Calculated properties

r2SCAN on r2SCAN+rVV10 geometries predicts that a surface O atom (bonded to Si, and to Hf of the adsorbate; 0.3 Å below the adsorbate-free surface's top heavy atom) beside the adsorbed product of the step Hf-O-H* + Sn(NMe2)4 → Hf-O-Sn(NMe2)3* + HNMe2 (earlier: HfCl4 binds at O-H and loses Cl as HCl, then H2O replaces the grafted group's Cl with OH, releasing HCl (three times)) on low-cristobalite SiO2 (101) facet terminated by single silanols at 4.9/nm² (adsorbate coverage of 0.61 per nm²) (remark: the product may have lower forms) has a Bader charge of O (ground state) of -1.47 e and a Bader charge of O (with the core hole, counting its charge) of -0.83 e.

HSE06 (partly with r2SCAN force constants) + T-matrix and Boltzmann transport predicts that interstitial W in 4H-SiC in P63mc (4H polytype, neutral, 1e20 defects/cm³, averaged over directions) (remark: the same calculation in r2SCAN missed its lab check; from a small supercell, whose images affect the defect strongly) has a lattice thermal conductivity at 200 K of 148 W/(m K), a lattice thermal conductivity at 400 K of 84.8 W/(m K) and a lattice thermal conductivity at 600 K of 64.4 W/(m K).

r2SCAN+rVV10//rev-vdW-DF2 predicts that the reaction cyclo[C(CH2CH3)CH2CH2CHCH]* → EtCpH* + H* on Ni-terminated δ-Ni2Si(100) (axes b < a < c) (EtCpH: 1-ethylcyclopentadiene) (remark: the same calculation in rev-vdW-DF2 missed its lab check) has an activation barrier from the adsorbed reactant of 0.17 eV.

RPBE//rev-vdW-DF2 gives CHCCHCCCH* dissociation to CHCCCHCC* + H* at the (10-11) surface of ruthenium (remark: not checked against measurements) a reaction energy (each species adsorbed separately) of -0.07 eV.

GGA-PBEsol predicts that As diffusion along the Σ9 (221)[1-10] symmetric tilt grain boundary in fcc Cu (remark: the same calculation in r2SCAN missed its lab check) has a migration barrier of the pair of substitutional As and a vacancy on Cu sites (along [1-10]) of 0.49 eV, a migration barrier of the pair of substitutional As and a vacancy on Cu sites (along [11-4]) of 0.59 eV, a migration barrier of the As interstitial or interstitialcy (along [1-10]) of 0.37 eV and a migration barrier of the As interstitial or interstitialcy (along [11-4]) of 0.48 eV.

PBEsol ΔSCF on r2SCAN+rVV10 geometries predicts that an O atom (in C6H15O3Si; bonded to C and Si, and to Si of the surface) of reacted Si(OEt)4 (split into C6H15O3Si (on Si) and C2H5O (on Si)) on bare Si(100) in the p(2×2) buckled-dimer reconstruction (adsorbate coverage of 0.85 per nm²) (remark: not checked against measurements; other products may be lower) has a core-level O 1s binding-energy shift (relative to O bonded to C and Si in gaseous Si(OEt)4) of 1.42 eV.

LAK + Landauer transport predicts that the bcc Mo(001) / Al-terminated θ-CuAl2(001) junction (listed from the bottom up, matched at 4:1 surface cells, strained by up to 2.5%, each crystal's close-packed rows turned from the last one's by 45°) (remark: the same calculation in r2SCAN missed its lab check on sharp joins of pure metals; an idealized interface) has a specific resistance of 4.81 fΩ m², a mean electron reflection probability (incident from the lower Mo) of 86.0 %, a mean electron reflection probability (incident from the upper CuAl2) of 83.2 % and a Landauer conductance per area of 0.1757 ×10¹⁵ S/m².

HSE06 on r2SCAN geometries gives a Zn atom (bonded to 4 O at 2.03 to 2.11 Å) in amorphous 3:2:1 indium-gallium-zinc oxide (defect-free, melt-quenched sample 2) (remark: such values missed their lab check; a learned potential made the glass) a quadrupole coupling C_Q of ⁶⁷Zn of 15.6 MHz.

r²SCAN predicts that polar orthorhombic Hf0.5Zr0.5O2 with Ti substituting for 3.12% of the cations (zero pressure, single Zr16Hf15TiO64 SQS realization, uniform (no nucleation or domain walls) switching via Pbcm with through-plane O displacement past the cations) (remark: the same calculation in r2SCAN+rVV10 missed its lab check; real films switch at far lower fields) has an intrinsic coercive field from the path's steepest slope (forward) of 15.7 MV/cm and an intrinsic coercive field from the path's steepest slope (backward) of 15.7 MV/cm.

HSE06 on r2SCAN+rVV10 geometries gives tetragonal (P42/nmc) ZrO2 with Ce on 25% of the cation sites (stress-free, one quasi-random Zr24Ce8O64 cell) (remark: the same calculation in r2SCAN+rVV10 missed its lab check; the polar phase is strongly distorted) an energy relative to the polar Pca21 phase of -6.6 meV per formula unit.

scalar-relativistic ωB97M-V predicts that the calcium–silver neutral-atom pair in isolation (lowest state found, E(AB) − E(A) − E(B)) (remark: not checked against measurements) has an interaction energy (2 Å apart) of 1.857 eV, an interaction energy (2.2 Å apart) of 0.337 eV and an interaction energy (2.4 Å apart) of -0.459 eV.

transition-state theory on ωB97M-V//r2SCAN+rVV10 predicts that the reaction F* + BuSH → SBu* + HF (BuSH = butanethiol) on F-terminated amorphous HfO2 (6.7 F nm⁻²) (cell footprint 1.19 nm², gas pressure set to 10 Pa) (remark: not checked against measurements; one patch of a glass that a learned potential made; other bonds change too; the slab has a lower form) has a Arrhenius activation energy of desorption of the gaseous product (250 °C) of 1.08 eV and a log10 of the rate constant of desorption of the gaseous product in s⁻¹ (250 °C) of 5.8.

rev-vdW-DF2 predicts that Ir(acac)3 adsorbed on Ir(111) precovered with 1.9 acac per nm² (1.61 nm² cell, acac: acetylacetonate) has a longest C-C bond length within the adsorbate of 1.51 Å, a longest Ir-O bond length within the adsorbate of 2.02 Å and a longest C-O bond length within the adsorbate of 1.29 Å.

rev-vdW-DF2//r2SCAN+rVV10 predicts that the reaction [C2H5S]* + HfCp(NMe2)3 → NMe2* + [C2H5S]Hf(C5H5)(NMe2)2 (HfCp(NMe2)3 = (cyclopentadienyl)tris(dimethylamido)hafnium) at a full inhibitor layer of diethyl sulfide (bound by Et2S → C2H5S* + C2H5*; 2.7 per nm²) on bare (110) face of tungsten (surface cell area 1.48 nm²) (remark: not checked against measurements; from a constrained structure, not a true saddle) has a transition-state energy (relative to the separated reactants) of 2.21 eV and an activation barrier (from the adsorbed state) of 2.84 eV.

HSE06 on r2SCAN+rVV10 geometries gives orthorhombic antipolar Hf0.5Zr0.5O2 (space group No. 61, Pbca) containing gadolinium on 18.8% of its cation sites and charge-balancing oxygen vacancies on 4.69% of its O sites (no applied stress, one SQS realization with cell contents Hf13Zr13Gd6O61) (remark: not checked against measurements; the antipolar phase is strongly distorted; a more distorted form of the stress-free antipolar phase is lower; 4f levels left out) a calculated band gap (counting any defect levels) of 5.36 eV.

harmonic transition-state theory on rev-vdW-DF2 gives the reaction CH3N(CH3)CCH* → N(CH3)2* + CHC* on Al/Ni-terminated NiAl(110) (remark: this method missed its lab check on barriers) a log10 of the forward rate constant in s⁻¹ (200 °C) of 5.8, a log10 of the forward rate constant in s⁻¹ (300 °C) of 7.1, a log10 of the forward rate constant in s⁻¹ (400 °C) of 8.0, a log10 of the backward rate constant in s⁻¹ (300 °C, per site at unit coverages) of 9.6 and a log10 of the reaction probability per collision from the gas (300 °C) of 0.0.

transition-state theory on optB88-vdW//r2SCAN+rVV10 predicts that the reaction Ru(EtCp)(NC4H4) → C11H12NRu* + H* (by C-H scission; Ru(EtCp)(NC4H4) = (ethylcyclopentadienyl)(pyrrolyl)ruthenium) on bare Co(0001) (0.84 nm² cell, gas at 10 Pa) (remark: r2SCAN+rVV10 missed its lab check on sticking probabilities; a higher saddle may lie on the way; crowded by its periodic images; with estimated vibrations) has a log10 of the reverse rate constant in s⁻¹ (250 °C) of 8.1 and a log10 of the reaction probability per collision (250 °C) of 0.0.

r2SCAN ΔSCF gives a Ti atom (bonded to 1 O at 1.97 Å and 5 N at 2.08 to 2.18 Å; 4.2 Å from the defect's centre; in the electrode's outer plane) at H on O's site (2.0 Å into the monoclinic ZrO2(010) from the electrode's outer plane) in a stack of monoclinic ZrO2(010) between TiN(001) electrodes with 5.5 more O per nm² (remark: atoms' shifts narrowly missed their lab check; one small model of the interface; includes a wider rearrangement of the stack; atoms move off their sites) a core-level Ti 2p binding-energy shift (relative to the same atom without the defect) of -0.59 eV.

RPBE//r2SCAN+rVV10 gives the reaction MoO2Cl2 → MoOCl2* + O* on bare cubic TaN(100), distorted (surface cell area 1.54 nm²) (remark: r2SCAN+rVV10 missed its lab check on barriers; a higher saddle may lie on the way; its electronic state is in doubt; other bonds change too; the ideal slab's distortion is peculiar to this cell; the saddle may be that of another motion) an activation barrier (from the adsorbed state) of 1.08 eV and a transition-state energy (relative to the separated reactants) of -2.95 eV.

ωB97M-V//ωB97X-D3(BJ) predicts that the gas-phase ion-pair formation e⁻ + B(O)Me → BMe⁺ + O⁻ + e⁻ (remark: not checked against measurements) has a thermochemical threshold energy at 0 K of 16.55 eV.

RPBE//rev-vdW-DF2 predicts that Co/Si-terminated CoSi(100) with adsorbed SiH3SiH2SiH2 (remark: the same calculation in rev-vdW-DF2 missed its lab check; an adsorbate has partly split; some starts fell apart, so it may be short-lived) has a formation energy (against SiH4(g) and H2(g)) of -2.03 eV.

PBE0-D3(BJ)//ωB97X-D3(BJ) predicts that the gas-phase dissociative ionization e⁻ + NEtMe → CH3CH2NCH2 + H⁺ + 2 e⁻ (parent molecule: ethylmethylaminyl radical) (remark: not checked against measurements) has a thermochemical threshold energy at 0 K of 15.22 eV.

ωB97X-D3(BJ) gives the ZrCl4···SiH3N(CH3)2 reactant complex on the gas-phase ligand-exchange pathway to Zr(N(CH3)2)Cl3 + SiH3Cl (spin multiplicity 1) a Si-Cl distance (bond that the reaction forms) of 3.24 Å and a Si-Cl Mayer bond order (bond that the reaction forms) of 0.04.

HSE06-D3(BJ)//r2SCAN+rVV10 gives the reaction Zr* + PMe3(g) → Zr(PMe3)* at a top Zr atom (originally bonded to already come out onto the surface, 6.4 Å from its site, and has 6 F) on fluorinated m-ZrO2(-111), F areal density 18.0 × 10¹⁴ cm⁻² (with surface reconstruction, 1.33 nm² surface cell) (remark: not checked against measurements; a state may be metastable; the surface has many rebuilt forms, and lower ones may exist; the surface is metastable, as it has a lower form) a reaction energy of the ligand's uptake of -1.36 eV.

r²SCAN gives an In atom (bonded to 6 O; to 5 O without the defect; 2.71 Å from the defect) at interstitial H (charge -1; as a hydroxyl; nearest metals In at 2.7 Å, In at 2.9 Å, In at 2.9 Å, In at 3.0 Å and In at 3.2 Å) in amorphous In2O3 (remark: not checked against measurements; a learned potential made the glass; the structure isn't a minimum in HSE06; it may ionize in a larger cell; metals trap two of the electrons, and in HSE06 such forms are almost never as stable as charge +1; includes a lasting rearrangement of the glass; without the cell's charged background, about 0.2 eV higher per unit of positive charge; with the core hole its sign may differ) an initial-state In 1s binding-energy shift (relative to its element's mean in the defect-free film) of -0.07 eV and an initial-state In 1s binding-energy shift (relative to the same atom without the defect) of -0.17 eV.

ωB97X-D3(BJ) gives gaseous ScI (name: scandium monoiodide) (remark: a ground state's spin is unsure) a Sc-I distance of 2.663 Å.

r²SCAN predicts that oxygen-vacancy–hydrogen complex near the amorphous SiO2/amorphous InGaZnO4 interface (model no. 2) (z = 1.7 Å into amorphous SiO2, with z = 0 at interface 1) (remark: one site in one model; the passivant doesn't stay bonded at the defect; this method missed its lab check) has a O-H bond length (charge state +3) of 0.975 Å, a harmonic O-H stretch wavenumber (charge state +3) of 3580 cm-1, an anharmonic O-H stretch wavenumber (charge state +3) of 3385 cm-1, a harmonic O-D stretch wavenumber (charge state +3) of 2606 cm-1 and an anharmonic O-D stretch wavenumber (charge state +3) of 2502 cm-1.

r2SCAN-D4//ωB97X-D3(BJ) gives the electron-attachment-induced fragmentation of vapor-phase (SiCl3)2O into SiCl3OSiCl2⁻ and neutral Cl (parent molecule: hexachlorodisiloxane) (remark: not checked against measurements) a thermochemical threshold energy at 0 K of 1.87 eV.

r2SCAN+rVV10 predicts that rutile-type TiO2 ((101) film at +3% biaxial strain, space group P1, the ideal rutile cell's axes) (remark: this method missed its lab check; r2SCAN+rVV10 missed a lab check of how strain shifts anatase's soft mode; undoped rutile TiO2 comes out much too soft) has a soft-mode frequency along a of 96 cm-1, a soft-mode frequency along b of 85 cm-1, a soft-mode frequency along c of 96 cm-1, a soft-mode share of the ionic permittivity along a of 0.62, a soft-mode share of the ionic permittivity along b of 0.18 and a soft-mode share of the ionic permittivity along c of 0.51.

r2SCAN-D4//ωB97X-D3(BJ) predicts that the electron-attachment-induced fragmentation of vapor-phase NF2Cl into NF2⁻ and neutral Cl (remark: not checked against measurements) has a thermochemical threshold energy at 0 K of 0.63 eV.

r2SCAN+rVV10 gives the perovskite compound PbTiO3 (P4mm phase, (001) film, biaxial strain of -2%, a ≤ b in pseudocubic notation) (remark: not checked against measurements; the cell is polar, so this may be a frozen ferroelectric's response) an ionic polarization from formal charges of 55.8 μC/cm².

transition-state theory on rev-vdW-DF2//r2SCAN+rVV10 predicts that the reaction HfCl4 → HfCl3* + Cl* (with further changes of bonds) on pristine NiSi(010) in the Pnma setting, where b is the smallest lattice parameter (cell footprint 1.13 nm², gas pressure set to 10 Pa) (remark: this method missed its lab check on sticking probabilities; other bonds change too; the product is barely a minimum; the slab has a lower form) has a log10 of the reverse rate constant in s⁻¹ (250 °C) of 12.2.